tetragonal Ga6Na3K (space group I4mm, no. 107) (biaxial ε∥ = -3%, (001) plane) was studied in LDA, where its relative change in the (001) interplanar spacing equals 1.424 %.
Within GGA-PBEsol, tetragonal SnPbCs2I6 (space group P4/m, no. 83) (biaxial ε∥ = -3%, (001) plane) is found to have a relative change in the (001) interplanar spacing of 1.466 %.
titanium(IV) oxide (anatase) (biaxial ε∥ = +2.4%, (001) plane) was studied in GGA-PBE, where its relative change in the (001) interplanar spacing equals -3.158 %.
tetragonal Y3Si6N11 (space group P4bm, no. 100) (biaxial ε∥ = -0.5%, (001) plane) was studied in GGA-PBEsol, where its relative change in the (001) interplanar spacing equals 0.178 %.
Within r²SCAN, tetragonal PtRhW6 (space group P4/mmm, no. 123) (biaxial ε∥ = -2%, (001) plane) is found to have a relative change in the (001) interplanar spacing of 2.905 %.
Within GGA-PBEsol, MnFe2Ni9 (space group P4/mmm) (+0.8% biaxial strain in the (001) plane) is found to have a relative change in the (001) interplanar spacing of -0.925 %.
Within GGA-PBEsol, tetragonal RhBaSrO4 (space group I4mm, no. 107) (biaxial ε∥ = -2.4%, (001) plane) is found to have a relative change in the (001) interplanar spacing of 1.469 %.
Within GGA-PBE, tetragonal SnZrBa2O6 (space group P4/mmm, no. 123) (biaxial ε∥ = +2.4%, (001) plane) is found to have a relative change in the (001) interplanar spacing of -1.272 %.
tetragonal Mn2Ca2N (space group P4/mmm, no. 123) (biaxial ε∥ = -1%, (001) plane) was studied in GGA-PBE, where its relative change in the (001) interplanar spacing equals 0.361 %.
tetragonal V2H (divanadium hydride) (space group I41/amd, no. 141) (biaxial ε∥ = -3%, (001) plane) was studied in r²SCAN, where its relative change in the (001) interplanar spacing equals 2.151 %.
Within GGA-PBEsol, W2TiGeSi5 (space group I4mm) (+2% biaxial strain in the (001) plane) is found to have a relative change in the (001) interplanar spacing of -0.845 %.
tetragonal Fe2YSi2 (space group I4/mmm, no. 139) (biaxial ε∥ = +1%, (001) plane) was studied in GGA-PBEsol, where its relative change in the (001) interplanar spacing equals -0.960 %.
tetragonal NbP (niobium monophosphide) (space group I41md, no. 109) (biaxial ε∥ = +1%, (001) plane) was studied in GGA-PBE, where its relative change in the (001) interplanar spacing equals -1.110 %.
Within GGA-PBEsol, tetragonal GeSi5N8 (space group I-4, no. 82) (biaxial ε∥ = +1.6%, (001) plane) is found to have a relative change in the (001) interplanar spacing of -1.759 %.
Within r²SCAN, Pd4Se (space group P-421c) (-0.5% biaxial strain in the (001) plane) is found to have a relative change in the (001) interplanar spacing of 0.744 %.
Within GGA-PBEsol, tetragonal TaHf2ScO8 (space group I-4, no. 82) (biaxial ε∥ = +1%, (001) plane) is found to have a relative change in the (001) interplanar spacing of -0.490 %.
Within r²SCAN, tetragonal V5B2Si (space group I4/mcm, no. 140) (biaxial ε∥ = +1%, (001) plane) is found to have a relative change in the (001) interplanar spacing of -0.536 %.
tetragonal AlSiGeTaO8 (space group I-4m2, no. 119) (biaxial ε∥ = +0.5%, (001) plane) was studied in r²SCAN, where its relative change in the (001) interplanar spacing equals -0.354 %.
Within rev-vdW-DF2, orthorhombic PdSeS (space group Pca21, no. 29) (biaxial ε∥ = +1.6%, (001) plane) is found to have a relative change in the (001) interplanar spacing of -5.194 %.
defect chalcopyrite Al2CdTe4 (biaxial ε∥ = +3%, (001) plane) was studied in LDA, where its relative change in the (001) interplanar spacing equals -3.526 %.
Within GGA-PBE, tetragonal CoScLiH5 (space group P4/nmm, no. 129) (biaxial ε∥ = -3%, (001) plane) is found to have a relative change in the (001) interplanar spacing of 1.367 %.
stannite copper zinc tin selenide (biaxial ε∥ = -0.8%, (001) plane) was studied in GGA-PBEsol, where its relative change in the (001) interplanar spacing equals 1.028 %.
Within GGA-PBE, tetragonal Ga3In5N8 (space group P-4, no. 81) (biaxial ε∥ = +1%, (001) plane) is found to have a relative change in the (001) interplanar spacing of -1.232 %.
Within GGA-PBE, tetragonal BiCuOTe (space group P4/nmm, no. 129) (biaxial ε∥ = +0.5%, (001) plane) is found to have a relative change in the (001) interplanar spacing of -0.544 %.
chalcopyrite CdSiAs2 (space group I-42d) (+1.5% biaxial strain in the (001) plane) was studied in GGA-PBE, where its relative change in the (001) interplanar spacing equals -1.865 %.
tetragonal SnNiBaTe4 (space group I-4, no. 82) (biaxial ε∥ = +1.5%, (001) plane) was studied in GGA-PBE, where its relative change in the (001) interplanar spacing equals -1.210 %.
Mn2ReCSn (space group P4/mmm) (+1% biaxial strain in the (001) plane) was studied in GGA-PBEsol, where its relative change in the (001) interplanar spacing equals -0.379 %.
tetragonal Ir2GeSi2 (space group I4/mmm, no. 139) (biaxial ε∥ = +2.25%, (001) plane) was studied in GGA-PBEsol, where its relative change in the (001) interplanar spacing equals -2.026 %.
In3GaAs2Sb2 (space group P-4m2) (+1.5% biaxial strain in the (001) plane) was studied in GGA-PBE, where its relative change in the (001) interplanar spacing equals -1.604 %.
Within GGA-PBEsol, L10 NiCu (space group P4/mmm) (-1.6% biaxial strain in the (001) plane) is found to have a relative change in the (001) interplanar spacing of 2.120 %.
defect chalcopyrite zinc gallium sulfide (biaxial ε∥ = -1%, (001) plane) was studied in r²SCAN, where its relative change in the (001) interplanar spacing equals 0.952 %.
Within GGA-PBEsol, tetragonal PdCoFe2 (space group P4/mmm, no. 123) (biaxial ε∥ = -1%, (001) plane) is found to have a relative change in the (001) interplanar spacing of 1.304 %.